First-principles data

With optB88-vdW//rev-vdW-DF2, we obtain for HCHO adsorbed on Rh(111) precovered with 1.9 acac per nm² (1.57 nm² cell, acac: acetylacetonate) (remark: the same calculation in rev-vdW-DF2 missed its lab check on clean surfaces; the clean surface's cell may differ in width) a shift in adsorption energy vs. the clean surface (positive if weaker) of -0.03 eV.

Calculations on TiBr₄ adsorbed on an aluminum-terminated Al₃Ti(110) slab precovered with 7.1 bromine atoms per nm² (1.4 nm² of surface per periodic cell) with RPBE//rev-vdW-DF2 (remark: the same calculation in rev-vdW-DF2 missed its lab check on clean surfaces; the surface itself rearranges; the program warned about an electronic state; the layer has a lower arrangement that the search missed; may include a further rebuilding of the surface; it binds differently on the clean surface) yield a shift in adsorption energy vs. the clean surface (positive if weaker) of 1.26 eV.

With optB88-vdW//rev-vdW-DF2, we obtain for CH2OH adsorbed on Ir(111) precovered with 1.9 (EtCp) per nm² (1.61 nm² cell) (remark: the same calculation in rev-vdW-DF2 missed its lab check on clean surfaces; the clean surface's cell may differ in width) a shift in adsorption energy vs. the clean surface (positive if weaker) of 0.15 eV.

With optB88-vdW//rev-vdW-DF2, we obtain for SiH₃SiH₂SiH₂ on Co/Si-terminated CoSi(100) with preadsorbed Cp (1.9 nm⁻²) (1.56 nm² of surface per periodic cell) (remark: the same calculation in rev-vdW-DF2 missed its lab check on clean surfaces; an adsorbate has partly split; an adsorbed state may be short-lived; the clean surface was searched harder than the layer; the clean surface's cell may differ in width) a shift in adsorption energy vs. the clean surface (positive if weaker) of 0.26 eV.